CsTlSiS3 (P-1, triclinic)
functional: r2SCAN+rVV10
electron occupation of the 5p subshell per cesium atom: 6.0
occupied Cs 5p band center relative to the valence band maximum: -7.66 eV
electron occupation of the 6s subshell per thallium atom: 1.9
occupied Tl 6s band center relative to the valence band maximum: -3.74 eV
electron occupation of the 6p subshell per thallium atom: 0.9
electron occupation of the 3p subshell per silicon atom: 2.2

Tl2ZnMnF6 (Fm-3m, cubic)
functional: hybrid DFT (HSE06)
calculated direct gap E_g^dir: 4.41 eV
calculated SOC-corrected band gap: 4.14 eV

Sc6Ni2In (Immm, orthorhombic)
functional: DFT (r2SCAN)
R(450 nm): 49 %
R(550 nm): 51 %
R(633 nm): 54 %
R(650 nm): 55 %

NaNO (P21/c, monoclinic)
functional: DFT (r2SCAN)
slope of E_g versus pressure: -6.0 meV/GPa
calculated derivative of the band gap with respect to ln V: 0.26 eV
calculated volume deformation potential of the minimum direct band gap: 0.11 eV
K: 43.5 GPa